Simulation summary

Within HISS, oxygen vacancy with incorporated sulfur near the interface between amorphous SiO2 and the amorphous InGaZnO4 beneath it (0.7 Å deep in a-InGaZnO4, measured from interface 2) (remark: one site in one model; shallow levels aren't counted) is found to have an equilibrium trap charge state with EF at Ev of a-InGaZnO4 of 2 e and a charge state of lowest formation energy at the conduction band minimum of amorphous InGaZnO4 of 0.00 e.